DFT results

beta-Si3N4 (space group P63/m), interstitial O next to interstitial O, charge -1, spin 1/2, about C1 symmetry, nucleus: N with 1 N at 1.36 Å and 2 Si at 1.71 to 2.14 Å, part of the defect and with the most spin
functional: PBEsol on HSE06 geometries
isotropic hyperfine parameter A_iso of ¹⁴N: 30.5 MHz
b(¹⁴N) in A∥ = a + 2b: 32.5 MHz
e²Qq/h (¹⁴N): -4.15 MHz
spin density integrated over the atom's Voronoi cell: 0.582 electrons